With DFT-HSE06, we obtain for a Si dangling bond (backed by two Si and one O) with P in place of the Si near the interface of HfO2 on Si(001) (top interface HfO2/Si(001), no. 1, 0.5 Å on the Si side) (remark: one site in one model) a total spin moment in charge state 0 of 0.00 Bohr magnetons, a d(P–O), shortest bond of the P atom, q = 0 of 1.663 Å and an intrinsic atomic orbital charge, P atom, q = 0 of 0.34 e.
With DFT-r2SCAN, we obtain for an H atom (neighbours Ga at 1.57 Å (which has 3 O); nearest O at 2.61 and 2.75 Å) at an O vacancy holding one H (charge -1; as H on metal; the missing O was bonded to 2 In and 1 Ga; nearest metals In at 1.9 Å, Ga at 1.9 Å, In at 2.1 Å, Zn at 3.9 Å and Zn at 3.9 Å) in reduced-density amorphous InGaZnO4 (ρ = 5.53 g cm⁻³) (remark: such values missed their lab check, which had only other elements; a learned potential made the glass; metals trap two of the electrons, and in HSE06 such forms are almost never as stable as charge +1) a nuclear quadrupole coupling constant C_Q of ²H of 0.072 MHz and an EFG asymmetry parameter η of 0.07.
Calculations on the reaction SiCl2I* → SiClI* + Cl* on Ru/Si-terminated CsCl-type RuSi(110) with harmonic transition-state theory on r2SCAN+rVV10//rev-vdW-DF2 (remark: the same calculation in rev-vdW-DF2 missed its lab check on barriers; the saddle has no imaginary mode on a rigid slab) yield a log10(k1/s⁻¹), forward step, T = 200 °C of 4.0, a log10(k1/s⁻¹), forward step, T = 300 °C of 5.6, a log10(k1/s⁻¹), forward step, T = 400 °C of 6.7 and a log10 of the reverse rate coefficient in s⁻¹ per surface site at 300 °C, for unit coverages of the reacting species of 11.3.
With HSE06 on r2SCAN+rVV10 geometries, we obtain for polar orthorhombic (Pca21) HfO2 with Ba on 3.12% of the cation sites and compensating vacancies on 1.56% of the O sites ((111) film at -2% biaxial strain, one quasi-random Hf31BaO63 cell, uniform polarization reversal with oxygen crossing the cation planes, through Pbcm) (remark: not checked against measurements) a ΔEsw (switching barrier) of 159.1 meV per formula unit.
Calculations on adsorbed CF3 on amorphous SiO2 at an OH coverage of 4.1 groups per nm² (coverage 0.69 per nm², reacted: split into CF2 (on O) and F (on Si), 1 C-F bond opened) with rev-vdW-DF2//r2SCAN+rVV10 (remark: the same calculation in r2SCAN+rVV10 missed its lab check; one small patch, and a learned potential made the glass; the surface is metastable, as it has a lower form; other products may be lower) yield an adsorption energy with surface reaction, referenced to the gas-phase molecule (exothermic negative) of -1.36 eV.
With DD-RSH-CAM, we obtain for a Ru interstitial in ζ-niobia (remark: a lower state may be missing; less sure for a partly filled d or f shell; this method missed its lab check) an ε(4+/5+) − Ev of 1.97 eV, an Ec − ε(4+/5+) of 2.99 eV, an ε(3+/4+) − Ev of 2.52 eV, an Ec − ε(3+/4+) of 2.44 eV, an ε(2+/3+) − Ev of 2.91 eV and an Ec − ε(2+/3+) of 2.06 eV.
With RPBE, we obtain for a single vacancy in alpha-cobalt metal (lowest-energy state along the hop path) a difference in total spin moment between the defective and perfect supercells, M(defect) − M(perfect) of -1.0 Bohr magnetons.
Calculations on the gas-phase reaction Si(NMe2)3(NiPr2) → Si(NMe2)3 + NiPr2 with PBE0-D3(BJ) (remark: not checked against measurements) yield a bond dissociation enthalpy (BDE) at 298 K of 369.2 kJ mol⁻¹ and a reaction entropy change at 298 K, 1 bar of 246 J/(mol K).
With r2SCAN+rVV10, we obtain for an inhibitor layer of bis(dimethylamino)dimethylsilane (bound by SiMe2(NMe2)2 + H* → SiC4H12N* + C2H7N) on non-crystalline HfO2 with 6.7 surface OH groups per square nanometer (in-plane cell area 1.19 nm²) (remark: this method missed its lab check on layers' densities and losses; one patch of a glass that a learned potential made; sensitive to the site) a reaction energy per additional molecule on increasing the coverage from 0 to 0.8 nm⁻² of -1.39 eV.
Calculations on Ge (Fd-3m) with Tl on 1.56% of the Ge sites (6.8×10²⁰ cm⁻³) (periodic array of neutral dopants, at the undoped r2SCAN lattice, no spin-orbit coupling, conduction band edge taken at L) with HSE06 on r2SCAN geometries (remark: not checked against measurements) yield a Γ-valley offset from the conduction band edge in the undoped material of -0.042 eV, a doping-induced shift of the Γ valley relative to the conduction band edge of 0.002 eV, an energy above the CBM of the electron valley 0.81 of the way from the zone center to X, without doping of 0.322 eV and a dopant-induced change in the offset from the band edge of the conduction valley at 0.81 of the Γ–X line of -0.004 eV.
With r2SCAN+rVV10, we obtain for the reaction N-H* + MoO2Cl2 → N-MoO2Cl* + HCl at a full inhibitor layer of dichlorodimethylsilane (bound by SiMe2Cl2 + H* → SiC2H6Cl* + HCl; 2.6 per nm²), less one molecule per cell, on amorphous Si3N4 surface with 4.3 NH2 nm⁻² and 4.3 NH nm⁻² (in-plane cell area 1.16 nm²) (remark: not checked against measurements; its edge-sharing tetrahedra may be unusually reactive; one patch of a glass that a learned potential made; the slab has a lower form) a reaction energy to the fully separated products, referenced to the separated reactants of 0.26 eV.
With DFT-r2SCAN, we obtain for InGaZnO4 (R3m) with Ta on 11.1% of the Ga sites (1.4×10²¹ cm⁻³) (crystal with Ga and Zn in separate layers, periodic array of neutral dopants, at the undoped r2SCAN lattice, no spin-orbit coupling) (remark: the same calculation in HSE06 missed its lab check) a computed band gap change of the undoped host at the same electron concentration in a jellium background of -0.001 eV, an increase in the optical gap ΔEg,opt (undoped host, equal electron density in jellium) of 1.893 eV, a m*e,opt of the undoped host at matched carrier density with jellium compensation of 0.633 m_0 and an unscreened plasma energy ħω_p of the undoped host at the same electron density in jellium of 2.44 eV.
With DD-PBE0 on HSE06 geometries, we obtain for a H interstitial complexed with a B-site vacancy in h-boron nitride (at the measured lattice, charge 0, spin 1, about C2v symmetry, nucleus: N with 3 B at 1.44 to 1.45 Å, 2.36 Å from the atom with the most spin, mean of 2 alike, the higher in isotropic coupling's size of 2 such) an isotropic hyperfine parameter A_iso of ¹⁴N of 6.97 MHz, a nitrogen-14 anisotropic hyperfine parameter (A∥ − a)/2 of 1.51 MHz and a site spin magnetisation (Voronoi-cell integration) of 0.046 electrons.
With ωB97M-V//PBE0-D3(BJ), we obtain for the gas-phase reaction Sn(iPr)(NMe2)3 + HF → Sn(iPr)F(NMe2)2 + HNMe2 (remark: not checked against measurements) a ΔH_rxn at 298 K of -70.8 kJ mol⁻¹, a Gibbs free energy of reaction at 298 K and 1 bar of -84 kJ mol⁻¹, a Gibbs free energy of reaction at 500 K and 1 bar of -94 kJ mol⁻¹ and a Gibbs free energy of reaction at 700 K and 1 bar of -102 kJ mol⁻¹.
With a collision-limit estimate on ωB97M(2)//PBE0-D3(BJ), we obtain for the gas-phase reaction Cu(nacnac)(CO) → Cu(nacnac) + CO (nacnac: N,N'-dimethyl-2,4-pentanediiminato) (remark: not checked against measurements) a common logarithm of an upper bound on the high-pressure-limit rate constant in s⁻¹ at 200 °C of 1.0, a common logarithm of an upper bound on the high-pressure-limit rate constant in s⁻¹ at 300 °C of 4.0 and a common logarithm of an upper bound on the high-pressure-limit rate constant in s⁻¹ at 400 °C of 6.0.
With rev-vdW-DF2//r2SCAN+rVV10, we obtain for the reaction Sb(CH3)3(g) → Sb(CH3)2* + CH3* (dissociative adsorption) at two bonded surface atoms (bare Ge and bare Ge) on otherwise H-covered Ge(110) (1.36 nm² cell) (remark: r2SCAN+rVV10 missed its lab check on barriers; a higher saddle may lie on the way) a forward reaction barrier from the adsorbed state of 1.45 eV, an energy of the transition state above the separated reactants of 0.49 eV and an energy barrier of the reverse step of 2.26 eV.